Computed values

| formula | space group | system | method | result |
|---|---|---|---|---|
| CoMn₃N₄ | C2/m, monoclinic | (101)-oriented surface | r2SCAN | workfunction 3.66 eV |
| (NO)F·4HF | Cc, monoclinic | (110)-oriented surface | r2SCAN+rVV10 | specific surface energy 0.21 J m⁻² |
| Li₃CuS₈ | P2₁/c, monoclinic | - | r2SCAN | maximum magnetic moment on an individual atom 0.10 Bohr magnetons; μ_0M_s 0.07 T; absolute spin polarisation at the Fermi level 49 % |
| CaDy₂Ta₂WN₆ | Pnma, orthorhombic | (021)-oriented surface | r2SCAN | workfunction 2.47 eV |